Simulation summary

We ran OFR2 on La3Pd4Cu4 (Immm) and found that its ΔEf is -0.51 eV/atom. We ran GGA-PBEsol on Ca2FePtO6 (R-3) and found that its ΔEf is -1.83 eV/atom. We ran r²SCAN on Mg2Pb2SnSe5 (I4/mmm) and found that its ΔEf is -0.86 eV/atom. When CuSiAsS (R3m) is calculated with MACE-MPA-0+D3(BJ) (machine-learned potential), the ΔEf is -0.31 eV/atom.